Simulation summary

PBEsol on r²SCAN+rVV10 geometries run on a free-standing (011) film of 8 cation layers cut from polar orthorhombic (Pca21) ZrO2, polar axis c, at -1.5% biaxial strain, bare (remark: not checked against measurements) finished: bulk energy difference ΔE (equally strained parent crystal minus unstrained monoclinic P21/c) = 63.0 meV per cation